Calculated properties

Q: What does DFT-r2SCAN give for a N–vacancy defect pair (N_O–V_O) in tetragonal tin monoxide (q = +1) (remark: such values missed their lab check, which had only other elements)?
A: The initial-state Sn 3d core-level binding-energy shift relative to the perfect crystal, averaged over 2 atoms 1.9 Å from the defect center is 0.09 eV, the initial-state Sn 3d core-level binding-energy shift relative to the perfect crystal, averaged over 2 atoms 3.2 Å from the defect center is 0.07 eV, the initial-state ΔBE(Sn 3d) vs. defect-free crystal (single atom at r = 3.3 Å from defect center) is 0.33 eV, the initial-state ΔBE(Sn 3d) vs. defect-free crystal (single atom at r = 3.4 Å from defect center) is 0.31 eV, the initial-state ΔBE(Sn 3d) vs. defect-free crystal (single atom at r = 4.9 Å from defect center) is 0.28 eV and the initial-state Sn 3d core-level binding-energy shift relative to the perfect crystal, averaged over 2 atoms 5.6 Å from the defect center is 0.30 eV.